Calculated properties

| formula | space group | system | method | remark | result |
|---|---|---|---|---|---|
| lithium antimonate (LiSbO3) | R-3 | (11-20) face, 7.8 Å thick film | r2SCAN | - | ionization potential 7.6 eV |
| Te11Se | C2 | (001) surface, 17.7 Å film | PBEsol | - | surface energy 0.5 J/m² |
| Al3NAs2(100) surface | I-4m2 | 7.5 Å thick film | revTPSS | - | electron affinity 4.2 eV |
| Ba3Hf2SnO9 | P4/mmm | oxygen-site nitrogen (site 2 of 4), 11.1% N doping | PBE0 | - | calculated widest gap near the Fermi level 2.553 eV; calculated gap between filled and empty levels 0.000 eV; net spin moment of the cell 1 μB; largest spin moment on one atom 0.609 μB |
| ZnGeN2 | R-3m | neutral Ge vacancy, 28-atom cell | PBEsol | doubtful: the moment doesn't fit the electron count, so bands are partly filled on this k-mesh | net spin moment of the cell 1.295 μB; largest spin moment on one atom 0.084 μB |
| K2Y2SO3 | Pm | - | PBEsol | - | bulk modulus 64 GPa |
| Ti3Pd5(110) surface | P4/mmm | 7.0 Å thick film | PBE | - | mean distance to the nearest neighbour 2.611 Å; distance between the film's outermost nuclei 4.580 Å; shortest distance between two atoms 2.569 Å |
| ZrTa2Si9C12 | P31m | - | SevenNet-l3i5 (machine-learned potential) | - | volume 12 Å³ per atom |
| NaYBi | I4/mmm | (100) surface, 9.0 Å film | WC | - | calculated band gap 0.0 eV |
| ordered Zr0.5Ti0.5O2(001) surface | P2/c | 5.1 Å thick film | PBE | - | electron affinity 3.0 eV |
| FeCo3(100) surface | P2/m | 8.4 Å thick film | PBEsol | - | work function 4.5 eV |
| BiSbTe3 | - | two-dimensional structure | HSE06 | - | ionization potential 5.5 eV |
| ordered Sn0.25Ge0.75(11-20) surface | R3m | 12.7 Å layer with hydrogen surface passivation | PBE | - | calculated band gap 0.2 eV |
| RuCoSi2 | P2_1 | - | PBEsol | - | lattice constant a 4.561 Å; lattice constant b 4.561 Å; lattice constant c 4.567 Å; density 7.559 g/cm³; mean distance to the nearest neighbour 2.324 Å; β of the conventional cell 90.21 ° |
| MnP-type platinum silicide(001) surface | - | 12.0 Å thick film | PET-OMat-S (machine-learned potential) | - | surface energy 1.4 J/m² |
| β-silicon nitride | - | nitrogen-site oxygen (site 2 of 2), 1/16 substitution | r2SCAN | - | substitution energy 1.5 eV |
| α-lead(II) fluoride(010) surface | Pnma | 5.8 Å thick film | PBE | - | electron affinity 1.9 eV |
| InGaNAs | P3m1 | (11-20) surface, 7.4 Å film | r2SCAN | - | electron affinity 4.5 eV |
| α-magnesium hydride | - | - | PBE+D3 | - | calculated smallest direct gap 4.570 eV |
| ordered In0.5Ga0.5Se | P3m1 | two-dimensional structure, 4-layer slab | PBE+D3(BJ) | - | cleavage energy 0.3 J/m² |
| B2 TiCo(110) surface | - | 10.5 Å thick film | PBEsol | - | work function 4.2 eV |
| Cu3In2AlO6 | C2/m | - | PBEsol | - | lattice constant a 14.87 Å; lattice constant b 3.131 Å; lattice constant c 6.731 Å; density 6.079 g/cm³; mean distance to the nearest neighbour 1.896 Å; β of the conventional cell 108.6 ° |
| titanium monophosphide (TiP) | Fm-3m | neutral titanium monovacancy, periodic cell with 32 atoms | PBEsol | - | mean outward shift of the defect site's first shell of neighbours -0.091 Å; largest shift of a host atom 0.091 Å |
| 1T-chromium ditelluride | P-3m1 | two-dimensional structure, 4-layer slab | LDA (VWN) | - | density of states within about 0.2 eV of the Fermi level 0.585 states/eV per atom; spin polarisation near the Fermi level 56.16 %; largest spin moment on one atom 2.612 μB |